Simulation summary

- amorphous In-Ga-Zn oxide (In:Ga:Zn = 4:1:1), In atom (bonded to 6 O; to 5 O without the defect; 3.92 Å from the defect) at an O vacancy holding one H (charge -1; as H on metal; the missing O was bonded to 4 In; nearest metals In at 1.9 Å, In at 1.9 Å, In at 2.2 Å, In at 2.7 Å and In at 3.9 Å): r2SCAN (remark: such values missed their lab check, which had only other elements; a learned potential made the glass; it may ionize in a larger cell; metals trap two of the electrons, and in HSE06 such forms are almost never as stable as charge +1) C_Q (e²qQ/h) of ¹¹⁵In -198 MHz, quadrupole asymmetry parameter η 0.47
- a-In-Ga-O (cation ratio In:Ga = 1:5), In atom (bonded to 6 O; 3.48 Å from the defect) at interstitial H (charge +1; as a hydroxyl; nearest metals Ga at 2.4 Å, Ga at 2.5 Å, Ga at 2.7 Å, Ga at 2.7 Å and In at 3.5 Å): r2SCAN (remark: such values missed their lab check, which had only other elements; a learned potential made the glass; includes a lasting rearrangement of the glass) C_Q (e²qQ/h) of ¹¹⁵In -174 MHz, quadrupole asymmetry parameter η 0.75
- amorphous In-Ga oxide (In:Ga = 2:1), In atom (bonded to 6 O; to 5 O without the defect; 2.76 Å from the defect) at interstitial H (charge +1; as a hydroxyl; nearest metals In at 2.3 Å, In at 2.5 Å, In at 2.8 Å, In at 2.8 Å and In at 2.8 Å): LAK on r²SCAN geometries (remark: such values missed their lab check, which had only other elements; a learned potential made the glass) C_Q (e²qQ/h) of ¹¹⁵In 267 MHz
- In2O3 (amorphous), In atom (bonded to 6 O; 3.15 Å from the defect) at interstitial H (charge +1; as a hydroxyl; nearest metals In at 2.5 Å, In at 2.6 Å, In at 2.7 Å, In at 2.8 Å and In at 2.9 Å): r2SCAN (remark: such values missed their lab check, which had only other elements; a learned potential made the glass) C_Q (e²qQ/h) of ¹¹⁵In 265 MHz, quadrupole asymmetry parameter η 0.60
- a-In-Zn-O (cation ratio In:Zn = 2:1), In atom (bonded to 5 O; 2.82 Å from the defect) at interstitial H (charge -1; as a hydroxyl; nearest metals Zn at 2.4 Å, Zn at 2.5 Å, In at 2.7 Å, In at 2.8 Å and In at 3.0 Å): HSE06 on r²SCAN geometries (remark: such values missed their lab check, which had only other elements; a learned potential made the glass; metals trap two of the electrons, and in HSE06 such forms are almost never as stable as charge +1; includes a lasting rearrangement of the glass; the sign means little, as η is near 1) C_Q (e²qQ/h) of ¹¹⁵In 185 MHz
- a-In-Zn-O (cation ratio In:Zn = 5:1), In atom (bonded to 6 O at 2.18 to 2.29 Å), defect-free, quenched sample 4: HSE06 on r²SCAN geometries (remark: such values missed their lab check, which had only other elements; a learned potential made the glass) C_Q (e²qQ/h) of ¹¹⁵In -109 MHz
- amorphous In-Ga oxide (In:Ga = 3:1), In atom (bonded to 6 O at 2.03 to 2.52 Å), defect-free, quenched sample 8: HSE06 on r²SCAN geometries (remark: such values missed their lab check, which had only other elements; a learned potential made the glass) C_Q (e²qQ/h) of ¹¹⁵In -391 MHz
- amorphous InGaZnO_x (In/Ga/Zn molar ratio 1/1/2), In atom (bonded to 6 O; 3.86 Å from the defect) at an O vacancy holding one H (charge -1; as H on metal; the missing O was bonded to 2 In and 2 Zn; nearest metals Zn at 1.7 Å, Zn at 2.0 Å, In at 2.1 Å, In at 2.1 Å and In at 3.1 Å): HSE06 on r²SCAN geometries (remark: such values missed their lab check, which had only other elements; a learned potential made the glass; it may ionize in a larger cell; metals trap two of the electrons, and in HSE06 such forms are almost never as stable as charge +1; the sign means little, as η is near 1) C_Q (e²qQ/h) of ¹¹⁵In 191 MHz